Calculated properties

At the PBE0 level, Ba15PbO4F24 in Cm shows a formation energy from the elements of -3.69 eV per atom.
According to r²SCAN, Ca4In2N(101) in I4_1/amd (remark: on (101), next to Ca and N) has an energy barrier for N2 dissociation from the molecularly adsorbed state (r²SCAN) of 1.48 eV, a N2 dissociation barrier starting from the gas-phase molecule at the r2SCAN level of 0.95 eV and a r2SCAN saddle-point energy for N2 dissociation of 0.945 eV.
At the r²SCAN level, K2InBi(110) in Pbcm shows an E_ad (intact H2O, r2SCAN) of -0.72 eV.
At the r2SCAN+U, scaled to measurement level, MgCdZn2Se4 in I-42m shows a Mn²⁺ luminescence energy from r2SCAN+U of 2.21 eV.
At the r2SCAN+rVV10 level, the (110) surface of RbHgSbSe3 in P21/c shows a surface energy per unit area of 0.35 J m⁻².
According to r2SCAN+rVV10, a neutral O vacancy (V(O)) in NbMo2O8 in C2/m (O-rich regime) has a formation enthalpy of 4.41 eV.
According to r²SCAN, the (10-10) surface of Cs2PdC2 in P-3m1 has a VBM depth below vacuum of 1.73 eV.
At the PBEsol level, Ti2ZnAl(203) in P4/mmm shows a workfunction of 4.25 eV.